Computed values

24R-SiC
functional: rev-vdW-DF2
energy of formation: -0.26 eV/atom
measured: SiC (phase not stated): formation enthalpy = -65.3 kJ/mol (298 K)

W3VS5Se3 (P3m1)
functional: optB88-vdW
remark: doubtful: it includes the strain energy of another functional's geometry
energy of formation: -0.87 eV/atom

hP12-WB2
functional: PW91
remark: doubtful: it includes the strain energy of another functional's geometry
energy of formation: -0.32 eV/atom

LaPdSn (F-43m)
functional: LDA
energy of formation: -0.81 eV/atom

TaTiSi2 (Cmmm)
functional: LDA
energy of formation: -0.45 eV/atom

ReCoCuPb (F-43m)
functional: PBEsol
energy of formation: 0.78 eV/atom

TaWMo2Se8 (P-6m2)
functional: LDA
remark: doubtful: it includes the strain energy of another functional's geometry
energy of formation: -0.71 eV/atom

Nb3CN2 (Pmmn)
functional: PET-OMAD-S (machine-learned potential)
energy of formation: -1.02 eV/atom

W15Co (Pm-3m)
functional: PBEsol
energy of formation: 0.07 eV/atom

Ag3PO4 (P-43n)
functional: MACE-MPA-0 (machine-learned potential)
energy of formation: -1.21 eV/atom
measured: formation enthalpy = -990 kJ/mol (cubic, 298 K)

Sn2GeC (P3m1)
functional: PBE
energy of formation: 0.66 eV/atom

LuGe2TaO6 (Fm-3m)
functional: MACE-MPA-0 (machine-learned potential)
energy of formation: -2.11 eV/atom